compound  case  method  remark  result
bond-breaking attack by aqueous OH⁻, with N(CH₃)₄⁺ present, on the Si–C bond of the low-k SiOCH model cluster Si(OSiH₃)₃–CH₃  associative mechanism, 3 additional explicit waters, preformed etchant complex at 1 mol/L  B3LYP-D4/C-PCM  this method missed its lab check  Gibbs free energy increase at 25 °C between the two points that define the ωB97M-V barrier 149.1 kJ/mol
single-silanol-terminated (101) surface of α-cristobalite SiO₂ with a hydroxyl density of 4.9 nm⁻²  etch step (*O)3SiF + HCl(g) + NH3(g) → (*O)2SiClF + *OH + NH3(g) (HCl breaking the Si-O back bond, with NH3 as the proton's relay), in-plane cell area of 1.63 nm²  r2SCAN+rVV10  the saddle covers only a later part of the step; so low a frequency is only rough  lower limit on the imaginary-mode frequency νi at the saddle point 84 1/cm
bare Mo(110)  MoO2Cl2 adsorbed on a full inhibitor layer of ethanethiol (bound by EtSH → C2H5S* + ½ H2; 5.9 per nm²), 1.54 nm² cell  transition-state theory on r2SCAN+rVV10  not checked against measurements; it binds more strongly between the inhibitors; the adsorbed precursor is ionized, so this holds only at about one per cell; with estimated vibrations  kB T² d ln k_des/dT for molecular desorption at 400 °C 1.11 eV; base-10 logarithm of the Arrhenius A factor for non-dissociative desorption in s⁻¹ at 400 °C 16.4; log10(k_des/s⁻¹) for molecular desorption at 250 °C 5.7; log10(k_des/s⁻¹) for molecular desorption at 400 °C 8.1; log10(k_des/s⁻¹) for molecular desorption at 550 °C 9.6
O-precovered Ru(0001) (0.25 ML, hcp sites, 2×2)  O atom (bonded to C, and to Ru of the surface) of intact adsorbed tBuCOOH, θ = 0.99 nm⁻²  r2SCAN+rVV10  -  bond distance R(O–C) 1.24 Å; length of the O-Ru bond to the substrate 2.11 Å; vertical distance above the highest heavy atom of the adsorbate-free surface 0.9 Å
amorphous InGaZnO₄  O atom (bonded to 1 In, 1 Ga and 1 Zn at 1.83 to 2.16 Å), defect-free, melt-quenched sample 2  LAK on r2SCAN geometries  such values missed their lab check; a learned potential made the glass  ¹⁷O QCC (C_Q) 4.46 MHz
In-Ga-O in the amorphous phase (In:Ga at. ratio 2:1)  O atom (bonded to 2 In and 1 Ga; 3.46 Å from the defect) at interstitial H (charge +1; as a hydroxyl; nearest metals Ga at 2.4 Å, In at 2.4 Å, Ga at 2.6 Å, Ga at 2.6 Å and In at 2.8 Å)  r2SCAN meta-GGA  not checked against measurements; a learned potential made the glass; includes a lasting rearrangement of the glass; without the cell's charged background, about 0.2 eV higher per unit of positive charge; with the core hole its sign may differ  initial-state contribution to the O 1s binding energy shift from the average over O atoms in the defect-free film -0.41 eV; initial-state oxygen 1s core-electron binding energy minus that of the same atom without the defect 0.18 eV
ion-pair production in the gas phase (e + H₂CS → HCS⁺ + H⁻ + e)  -  B2GP-PLYP-D3(BJ)//ωB97X-D3(BJ)  not checked against measurements  thermodynamic threshold (T = 0 K) 10.87 eV
a free-standing (110) film of 10 cation layers cut from zinc blende (F-43m) AlN  indexed on a 4.4 × 4.4 × 4.4 Å cell, bare  one-shot HSE06 on r2SCAN+rVV10 orbitals and geometries  not checked against measurements  surface energy σ (mean of both faces) 2.5 J m-2; energy difference ΔE relative to the bulk P63mc wurtzite polymorph 464.7 meV per cation; energy of the crystal that it was cut from relative to the bulk wurtzite (P63mc) phase 51.4 meV per cation
the reaction SiH2F* → SiHF* + H* on Si-terminated C54-TiSi2(111)  -  RPBE//rev-vdW-DF2  -  Ea from the adsorbed reactant 0.19 eV
aqueous [MoF2(OH)(H2O)3]  octahedral, quartet  B3LYP-D4/C-PCM with no outer waters  -  harmonic frequency of the highest-energy normal mode 3814 1/cm
polar orthorhombic (Pca21) Hf0.5Zr0.5O2  (101) film at +1% biaxial strain, one quasi-random Hf16Zr16O64 cell, single domain, axis 1 the long one and 3 along the polarization as counted from fluorite  r2SCAN+rVV10  not checked against measurements  stiffness matrix element C11 369 GPa; stiffness matrix element C22 405 GPa; stiffness matrix element C33 389 GPa; stiffness matrix element C23 126 GPa; stiffness matrix element C13 105 GPa; stiffness matrix element C12 136 GPa
an extra Mo atom in amorphous GeSe2  charge +2, mean over cells' lowest sites  r2SCAN meta-GGA  a learned potential made the glass; the guest binds to a flaw of the glass in some cells  Bader charge of Mo 1.22 e; M_tot 1.3 μ_B
amorphous Al₂O₃ with 7.2 OH/nm²  reaction OH* + ethanedithiol → C2H5S2* + H2O (ethanedithiol = 1,2-ethanedithiol), supercell area of 1.11 nm²  rev-vdW-DF2//r2SCAN+rVV10  r2SCAN+rVV10 missed its lab check on barriers; one patch of a glass that a learned potential made; the slab has a lower form  barrier height measured from the adsorbed state 0.53 eV; ETS relative to the separated reactants -0.46 eV
polar Pca2₁ phase of ZrO₂ with 6.25 cat.% Yb and compensating vacancies on 1.56% of O sites  stress-free, Zr₃₀Yb₂O₆₃ SQS supercell, one configuration  DFT-LDA  not checked against measurements  bulk modulus (Voigt–Reuss–Hill average) 222 GPa; Hill-averaged shear modulus 101 GPa
a free-standing (011) film of 12 cation layers cut from polar orthorhombic (Pca21) HfO2  polar axis c, with 1 × (OH⁻ added on the positive face and H⁺ added on the negative face) per 37 Å² cell  LDA on r2SCAN+rVV10 geometries  not checked against measurements  surface energy σ (mean of both faces, relative to the crystal and free H2O at 0 K) 1.3 J m-2; E_rel w.r.t. monoclinic P21/c bulk and H₂O(g) at 0 K 301.8 meV per cation; ΔE_bulk of the parent phase relative to the m-phase (P21/c) 48.6 meV per cation; formation energy per pair of surface charges from the clean film and H₂O (negative when energetically favoured) -4.338 eV
Co_5 on clean Si(100)-p(2×2) with buckled dimers  without surface reaction  DFT (PBEsol)  the same calculation in r2SCAN+rVV10 missed its lab check; an atom lies within the surface; rests on an intact structure that is metastable against reacting with the surface; its magnetic state differs between methods; the flat form isn't level  energy of the heaped or upright form less the flat-lying form -0.10 eV
the gas-phase reaction SiH3I → SiH2 + HI  -  transition-state theory on r2SCAN-D4//PBE0-D3(BJ)  not checked against measurements; the saddle lies below the separated products  log10[k∞(200 °C)/s⁻¹] -18.1; log10[k∞(300 °C)/s⁻¹] -11.9; log10[k∞(400 °C)/s⁻¹] -7.7
gas-phase dissociation WCl5(SMe2) → WCl4(SMe2) + Cl  -  PBE0-D3(BJ)//ωB97X-D3(BJ)  not checked against measurements  bond dissociation energy D_0 2.66 eV
amorphous Ga2O3  13 O atoms (those within 4 Å of the defect) at an O vacancy (charge +2; the missing O was bonded to 3 Ga; nearest metals Ga at 2.3 Å, Ga at 2.4 Å, Ga at 2.7 Å, Ga at 3.0 Å and Ga at 3.3 Å)  r2SCAN meta-GGA  not checked against measurements; a learned potential made the glass; without the cell's charged background, about 0.2 eV higher per unit of positive charge  mean initial-state ΔEB(O 1s) relative to the same atoms with no defect 0.25 eV
dissociation of NiF₂ into NiF and F in the gas phase  -  CCSD(T)//ωB97X-D3(BJ)  not checked against measurements  bond dissociation energy D_0 5.23 eV
aqueous equilibrium [Ga(H2O)6]³⁺ + C10H12N2O8⁴⁻ ⇌ [Ga(C10H12N2O8)]⁻ + 6 H2O  ligand, in any protonation state: ethylenediaminetetraacetate  PBE0-D3(BJ)/SMD//B3LYP-D4 with 12 explicit outer waters  the same calculation in ωB97M-V/SMD missed its lab check; the method's mean absolute error on like measurements is 2.2 log units; a structure keeps a stray imaginary mode  lg K for complex formation at 25 °C 41.4
bare Cu(111) surface  reaction Hf(NMe2)4 → C8H23HfN4* + H* (by C-H scission; Hf(NMe2)4 = tetrakis(dimethylamido)hafnium) at a full inhibitor layer of pyridine (bound by pyridine → C5H4N* + ½ H2; 4.7 per nm²), in-plane cell area 1.48 nm², pressure of the gas 10 Pa  transition-state theory on rev-vdW-DF2//r2SCAN+rVV10  not checked against measurements; a product has no bond to the surface, and might desorb; assumes that the H is carried off; the inhibitors move aside, over an unknown barrier; with estimated vibrations  common logarithm of the net per-site reaction rate in s⁻¹ at 150 °C, competition from other reactions ignored -32.4; common logarithm of the net per-site reaction rate in s⁻¹ at 250 °C, competition from other reactions ignored -27.2; common logarithm of the net per-site reaction rate in s⁻¹ at 350 °C, competition from other reactions ignored -23.7
dissociation of adsorbed cyclo[CCHCHCHCHCH] into cyclo[CCCHCHCHCH]* and H* on Rh(211)  -  rev-vdW-DF2  -  C-H bond length in the transition state (breaking bond) 1.59 Å; magnitude of the TS imaginary frequency with the slab atoms held fixed 808 1/cm; net atomic Bader charges summed over the adsorbate in the transition state -0.42 e; zero-point vibrational energy correction to the forward reaction barrier -0.16 eV
MeOH adsorbed on Si0.5Ge0.5(100)-(2×1), with one H on each dimer atom  coverage 0.82 × 10¹⁴ cm⁻², molecular state  r2SCAN+rVV10  not checked against measurements; one random arrangement of the alloy  electronic adsorption energy ΔE_ads, exothermic negative -0.31 eV